DFT results

HSE06 gives Ba2SiO4 [I4/mmm] a calculated band-gap energy of 4.5 eV.